Simulation summary

| Compound | Space group | System | Functional | Remark | Mean distance from Mg to 3 C neighbours (for the defect's Mg) [Å] | Bond length F-Si (the shortest at the defect) [Å] |
|---|---|---|---|---|---|---|
| 4H-carborundum | P6_3mc | Mg_Si–F_C pair, 4H, q = +1, Cs symmetry | PBEsol at r2SCAN's lattice | may depend on the cell's size and k-points | 2.059 | 1.977 |